First-principles data

PW91 gives HfVO4 (space group I-4m2) a net magnetic moment of 0.16 μB/atom.

GGA-PBEsol predicts that the (110) facet of La₂Co₃ (space group Cmce) (slab thickness = 6.4 Å) has a net magnetic moment of 0.34 μB/atom.

GGA-PBE predicts that the (110) surface of Heusler FeCo2Ge (space group Fm-3m) (4.0 Å film) has a net magnetic moment of 1.30 μB/atom.

vdW-DF-cx gives the (100) surface of CoCu (space group C2/m) (4.0 Å film) a net magnetic moment of 0.83 μB/atom.

GGA-PBE predicts that KTiS₂ (space group R3̄m) has a net magnetic moment of 0.24 μB/atom.

HSE03 predicts that the (010) facet of CrTiHfN₃ (space group Imm2) (slab thickness = 8.6 Å) (remark: doubtful) has a net magnetic moment of 0.42 μB/atom.

GGA-PBE gives AgCrTe₂ (space group R3m) a net magnetic moment of 0.75 μB/atom.

DFT-LDA predicts that the (110) facet of MnCrGe₂ (space group Fm3̄m) (slab thickness = 8.2 Å) has a net magnetic moment of 0.80 μB/atom.

DFT-LDA predicts that NaTiWO₄ (space group P3m1) has a net magnetic moment of 0.09 μB/atom.

LDA (VWN) predicts that MnFe₂CoNi₂ (space group P2/m) has a net magnetic moment of 1.94 μB/atom.

GGA-PBEsol gives the (101) facet of L10 MnGa (slab thickness = 8.7 Å) a net magnetic moment of 1.44 μB/atom.

GGA-PBE gives the (100) surface of NbTiO4 (space group I-4m2) (5.9 Å film) a net magnetic moment of 0.00 μB/atom.

GGA-PBE predicts that the (001) surface of PtNi3 (space group C2/c) (7.3 Å film) has a net magnetic moment of 0.64 μB/atom.

Experimentally, CrFe2Al (Fm-3m) has a saturation moment per atom of 0.417 μB (L2_1). GGA-PBEsol predicts that Heusler CrFe₂Al has a net magnetic moment of 0.24 μB/atom.

WC gives the (001) facet of fcc Ni (slab thickness = 5.3 Å) a net magnetic moment of 0.72 μB/atom.

DFT-LDA gives CsTlAgTiF₆ (space group F4̄3m) a net magnetic moment of 0.08 μB/atom.

revPBE gives Mn2CoIrSi2 (space group Pmc21) a net magnetic moment of 1.02 μB/atom.

GGA-PBE gives the (100) facet of FeCoNi (space group I4mm) (slab thickness = 5.0 Å) a net magnetic moment of 1.78 μB/atom.

WC predicts that LiMgZnMn₃O₈ (space group R3m) has a net magnetic moment of 0.57 μB/atom.

GGA-PBE predicts that the (110) facet of face-centered cubic Co (slab thickness = 7.5 Å) has a net magnetic moment of 1.70 μB/atom.

GGA-PBE predicts that MoNiSi (space group F-43m) has a net magnetic moment of 0.53 μB/atom.

DFT-LDA gives C14 ZrMn₂ (space group P6₃/mmc) a net magnetic moment of 0.00 μB/atom.

GGA-PBEsol gives AlB2-type CrB₂ a net magnetic moment of 0.23 μB/atom.

GGA-PBE predicts that the (010) facet of Fe₃Co (space group Cmmm) (slab thickness = 4.0 Å) has a net magnetic moment of 2.50 μB/atom.